phonons at Γ and the response to a field (r2SCAN+rVV10) predicts that monoclinic P2Pb2Se6 in P21/c, monoclinic (temperature: 900, bands: hse06, carriers: electrons, doping: 19) has a DC dielectric constant specified in the AMSET settings of 39.9 and an effective polar optical phonon energy of 13 meV.
phonons at Γ and the response to a field (r2SCAN+rVV10) predicts that Mg2SeS in P-4m2 has a DC dielectric constant specified in the AMSET settings of 6.4 and an effective polar optical phonon energy of 48 meV.
phonons at Γ and the response to a field (r2SCAN+rVV10) gives cubic ordered Hg0.25Cd0.75Se in P-43m, cubic a DC dielectric constant specified in the AMSET settings of 13.1 and an effective polar optical phonon energy of 15 meV.
phonons at Γ and the response to a field (r2SCAN+rVV10) predicts that orthorhombic S2Sc2Se in Fddd, orthorhombic (temperature: 600, bands: hse06, carriers: electrons, doping: 19) has a DC dielectric constant specified in the AMSET settings of 19.4 and an effective polar optical phonon energy of 43 meV.
phonons at Γ and the response to a field (r2SCAN+rVV10) predicts that rhombohedral Cl2GeLa2 in R-3m, rhombohedral (temperature: 900, bands: hse06, carriers: holes, doping: 19) has a DC dielectric constant specified in the AMSET settings of 25.7 and an effective polar optical phonon energy of 25 meV.
phonons at Γ and the response to a field (r2SCAN+rVV10) predicts that orthorhombic HgMg2S3 in Fdd2, orthorhombic has a DC dielectric constant specified in the AMSET settings of 9.2 and an effective polar optical phonon energy of 29 meV.